Simulation summary

- CuHgInTe3 (010) (space group Cm), 8.9 Å thick film: HSE06 valence band maximum below the vacuum level 5.25 eV
- HfTi4NbN6 (space group P4mm), vanadium at the hafnium position, substitution level 1/4: r2SCAN (remark: doubtful) ΔE_sub 1.33 eV
- Ni3Sn-type UPt3 (0001), 7.4 Å thick film: rVV10 WF 4.68 eV
- MnRuP4 (space group P2/m): SCAN calculated energy gap 0.00 eV
- TiTa3V8 (space group P3m1), neutral V-on-Ta antisite (next to 3 Ta, 1 Ti and 12 V), 36-atom cell, from the pure elements: r2SCAN+rVV10 defect formation energy 0.78 eV
- Ti2Ni3Cu (space group P-3m1), neutral copper monovacancy, relative to the pure elements, supercell of 36 atoms: AM05 (remark: doubtful: it includes the strain energy of another functional's geometry) defect formation energy 2.02 eV
- Na2SrCoO4 (100) (space group I-4), 5.7 Å thick film: PBEsol surface formation energy 0.71 J/m²
- Zr2Ti6Si7Ge (space group Cm), neutral silicon monovacancy (site 1 of 5), relative to the pure elements, supercell of 32 atoms: MACE-MPA-0 (machine-learned potential) defect formation energy 2.25 eV